According to RPBE on r2SCAN geometries, Sn at an Ru site in a-Ru$_{46}$W$_{28}$N$_{26}$ (mean over sites) (remark: not checked against measurements; a learned potential made the glass; only 1 site gave a value; sites were chosen for an easy hop of the host's atom) has a binding energy to a neighbouring Ru vacancy (positive if they attract) of 0.63 eV. According to r²SCAN, Mg at an Ru site in a-Ru$_{50}$Ti$_{50}$ (mean over sites) (remark: not checked against measurements; a learned potential made the glass; sites were chosen for an easy hop of the host's atom) has a binding energy to a neighbouring Ru vacancy (positive if they attract) of -0.16 eV.